{"formula": "TlInCd₂F₄Cl₂", "sg": "I4mm", "xc": "r2SCAN+SOC", "atomic volume [Å³ per atom]": 21.1}